Within HSE06 hybrid DFT, PtGe4S3Te2 (I4mm) is found to have a calculated energy band gap of 0.0 eV.